DFT results

According to r²SCAN, Ge on Si's site in NiSi (Pnma) (MnP type structure, 96-site supercell) (remark: so small an offset may be numerical) has an offset Δr(Ge) from the lattice site of 0.03 Å.